formula, method, shortest interatomic distance across the interface [Å]
R3m NiS(11-20) on R3m MoS2(0001), r2SCAN+rVV10, 2.33